Calculated properties

We ran PET-OMat-S (machine-learned potential) on Sn3Ge3Se5Te (P4mm) (remark: without LO-TO splitting) and found that its maximum zone-center phonon frequency (no LO-TO splitting) is 195 cm-1.
We ran DFT (PBEsol) on Sc3Ga3WO12 (R3) and found that its ΔHf is -2.6 eV per atom.
We ran DFT (r2SCAN) on LaScAg2Cd2Sb4 (P3m1) and found that its ΔHf is -0.5 eV per atom.
We ran DFT (PBEsol) on InAlHgS₂Te₂ (#5) and found that its reciprocal of the direction-averaged inverse hole effective mass is 0.233 mₑ.
We ran DFT (r2SCAN) on PdNi2Au2In (P3m1) (remark: doubtful: this method may have relaxed the cell to another structure than the given one) and found that its 589 nm reflectivity is 55.98 %, its refractive index at 589 nm is 2.390, its extinction coefficient k at 589 nm is 3.198, its refractive index at 193 nm is 1.430 and its extinction coefficient k at 193 nm is 1.725.
When Al₁₁Cr₄ (#2) (pressure: 8 GPa) is calculated with SOGGA (remark: doubtful: the cells may differ in a second way, such as a distortion that only some of them made, so their differences needn't come from the stated change), the mean atomic volume is 13 Å³/atom.
When Sn₂Rh₂YMg (#164) is calculated with hybrid DFT (HSE06), the B0 is 97 GPa.
When Ba₂Ca₂Zn₂AsPBi₂ (#8) is calculated with DFT (r2SCAN), the computed min. direct gap is 0.565 eV.